Simulation summary

Formula & Case & Functional & Remark & Result \\
\hline
amorphous carbon-doped silicon oxide (SiCOH) with a methyl/Si molar ratio of two thirds (represented by Si$_{27}$C$_{18}$O$_{45}$H$_{54}$) & reaction Si-CH3 + H2O → Si-OH + CH4 of one molecule with one Si-CH3 bond, scission of a representative 1.84 Å bond, with 3 O and 1 C around the attacked silicon and 3 H and 1 Si around the leaving carbon, whose other bonds lie 109°, 110° and 113° from it & r2SCAN+rVV10 & the glass is a bond-switching model & zero-point correction to the energy of the molecule beside the bond before it reacts (relative to the free gas and the empty glass) 0.09 eV; zero-point correction to the transition-state energy (relative to the free gas and the empty glass) -0.03 eV; zero-point correction to the reaction energy (from the free gas and the empty glass, with the by-product removed to the gas) 0.02 eV \\
a-SiCN:H (39 at.% H, Si$_{36}$N$_{22}$C$_{28}$H$_{54}$) & reaction Si-H + CH3OH → Si-OCH3 + H2 of one molecule with one Si-H bond, for a single site chosen for its low-energy transition state, bond length 1.49 Å, the Si under attack bound to 1 H, 2 N and 1 C and the departing H to 1 Si & r2SCAN+rVV10 & the glass is a bond-switching model & zero-point correction to the energy of the molecule beside the bond before it reacts (relative to the free gas and the empty glass) 0.02 eV; zero-point correction to the reaction energy (from the free gas and the empty glass, with the by-product removed to the gas) -0.19 eV \\